Within DFT (r2SCAN), a Ge dangling bond (backed by two Ge and one O) near the interface of GeO2 on Ge(001) (0.9 Å into the Ge from interface 1, total charge +1, reaction: Ge-H + H in a bond of the channel → bare Ge + H2) (remark: one path at one site in one model; more than one step, with one saddle converged; not checked against measurements) is found to have a transition-state energy relative to the isolated neutral dangling bond, gas-phase H2 and a hole at the Ge valence-band maximum of 1.62 eV.